Calculated properties

monoclinic Ag2Al2SSe3 (C2)
functional: PET-OMAD-S (machine-learned potential)
shear modulus (Hill average): 17.12 GPa
Young's modulus (Hill average): 46.20 GPa
highest zone-centre vibration of the computed cell: 408.7 cm⁻¹
Poisson's ratio (Hill average): 0.349
longitudinal speed of sound in a polycrystal: 3.907 km/s
transverse speed of sound in a polycrystal: 1.881 km/s

rhombohedral RbNaLiP (R3m)
functional: PBEsol
shear modulus (Hill average): 9.69 GPa
Young's modulus (Hill average): 24.46 GPa
elastic constant C11: 47.44 GPa
elastic constant C12: 10.91 GPa
elastic constant C13: 6.00 GPa
elastic constant C33: 23.47 GPa

cubic CsLiSO4 (F-43m)
functional: vdW-DF2
shear modulus (Hill average): 21.77 GPa
Young's modulus (Hill average): 55.40 GPa
elastic constant C11: 65.85 GPa
elastic constant C12: 28.00 GPa
elastic constant C44: 23.90 GPa

rhombohedral Ti2GaB6 (R-3m)
functional: PET-OMat-S (machine-learned potential)
shear modulus (Hill average): 173.9 GPa
Young's modulus (Hill average): 420.6 GPa
elastic constant C11: 561.1 GPa
elastic constant C12: 126.0 GPa
elastic constant C13: 107.6 GPa
elastic constant C33: 394.9 GPa

Al6PAs3Sb2 (P3m1)
functional: PET-OMat-S (machine-learned potential)
shear modulus (Hill average): 33.19 GPa
Young's modulus (Hill average): 84.12 GPa
elastic constant C11: 107.3 GPa
elastic constant C12: 39.52 GPa
elastic constant C13: 30.40 GPa
elastic constant C33: 127.3 GPa

trigonal SnPb5Te6 (P-31m)
functional: PBEsol
shear modulus (Hill average): 20.29 GPa
Young's modulus (Hill average): 52.55 GPa
highest zone-centre vibration of the computed cell: 108.3 cm⁻¹
energy of mixing from PbTe and SnTe in the P63/mmc structure: 2.182 meV/atom
Poisson's ratio (Hill average): 0.295
longitudinal speed of sound in a polycrystal: 2.967 km/s

WFeCoSi (F-43m)
functional: PET-OMat-S (machine-learned potential)
shear modulus (Hill average): 63.01 GPa
Young's modulus (Hill average): 174.2 GPa
elastic constant C11: 290.2 GPa
elastic constant C12: 224.8 GPa
elastic constant C44: 97.58 GPa
Poisson's ratio (Hill average): 0.382

monoclinic Ta3Ag2Au (C2/m)
functional: PET-OMat-S (machine-learned potential)
shear modulus (Hill average): 55.21 GPa
Young's modulus (Hill average): 149.1 GPa
highest zone-centre vibration of the computed cell: 165.1 cm⁻¹
energy of mixing from TaAu and TaAg in the P4/mmm structure: -10.07 meV/atom
Poisson's ratio (Hill average): 0.351
longitudinal speed of sound in a polycrystal: 3.996 km/s

BeZnPb2As4 (I-4)
functional: MACE-MPA-0 (machine-learned potential)
shear modulus (Hill average): 20.50 GPa
Young's modulus (Hill average): 54.94 GPa
elastic constant C11: 72.00 GPa
elastic constant C12: 47.92 GPa
elastic constant C13: 48.22 GPa
elastic constant C33: 82.91 GPa

rhombohedral In5Ga2P3Bi4 (R3m)
functional: PET-MAD-S 1.6 (machine-learned potential)
shear modulus (Hill average): 18.70 GPa
Young's modulus (Hill average): 49.21 GPa
elastic constant C11: 65.59 GPa
elastic constant C12: 30.81 GPa
elastic constant C13: 31.21 GPa
elastic constant C33: 85.29 GPa

Sr2NF (R-3m)
functional: LDA
shear modulus (Hill average): 41.51 GPa
Young's modulus (Hill average): 103.9 GPa
elastic constant C11: 143.4 GPa
elastic constant C12: 41.81 GPa
elastic constant C13: 42.26 GPa

trigonal Y2Cu2GeSn (P3m1)
functional: PET-OMAD-S (machine-learned potential)
shear modulus (Hill average): 56.05 GPa
Young's modulus (Hill average): 138.7 GPa
elastic constant C11: 170.5 GPa
elastic constant C12: 65.90 GPa
elastic constant C13: 53.08 GPa
elastic constant C33: 120.5 GPa